Calculated properties

insertion reaction of AlH with the H₃Ge–OH σ bond / MP2 (Psi4, basis: jun-cc-pV(Q+d)Z) / dissociation energy of the complex back to reactants: 57.31 kJ/mol / insertion TS energy relative to isolated reactants: -29.17 kJ/mol / overall reaction energy: -275.63 kJ/mol
insertion reaction of SiHCl with the H₃SiH₂Si–OH σ bond / CCSD(T) at the basis limit / dissociation energy of the complex back to reactants: 62.31 kJ/mol / insertion TS energy relative to isolated reactants: -27.68 kJ/mol / overall reaction energy: -212.60 kJ/mol
oxidative addition of the H₃Ge–Cl bond to GaH / OrbMol (a learned potential, on PBE0 structures) / dissociation energy of the complex back to reactants: 7.69 kJ/mol / insertion TS energy relative to isolated reactants: 36.51 kJ/mol / overall reaction energy: -141.95 kJ/mol
oxidative addition of the Cl₃Si–Cl bond to SiF₂ / OrbMol (a learned potential, on PBE0 structures) / dissociation energy of the complex back to reactants: 8.45 kJ/mol / insertion TS energy relative to isolated reactants: 73.75 kJ/mol / overall reaction energy: -116.37 kJ/mol
oxidative addition of the H₃Si–Cl bond to SiCl(CH₃) / OrbMol (a learned potential, on PBE0 structures) / dissociation energy of the complex back to reactants: 19.51 kJ/mol / insertion TS energy relative to isolated reactants: 10.21 kJ/mol / overall reaction energy: -184.45 kJ/mol
oxidative addition of the H₃SiH₂Si–Cl bond to SiFCl / MP2 (Psi4) / dissociation energy of the complex back to reactants: 17.91 kJ/mol / insertion TS energy relative to isolated reactants: 36.92 kJ/mol / overall reaction energy: -163.30 kJ/mol
oxidative addition of the H₃Si–Cl bond to AlBr / CCSD(T) (PySCF, jul-cc-pV(D+d)Z) / dissociation energy of the complex back to reactants: 10.34 kJ/mol / insertion TS energy relative to isolated reactants: 86.87 kJ/mol / overall reaction energy: -118.87 kJ/mol
insertion reaction of SiH₂ with the H₃Si–OH σ bond / HSE06 (PySCF) / dissociation energy of the complex back to reactants: 61.38 kJ/mol / insertion TS energy relative to isolated reactants: -45.71 kJ/mol / overall reaction energy: -229.19 kJ/mol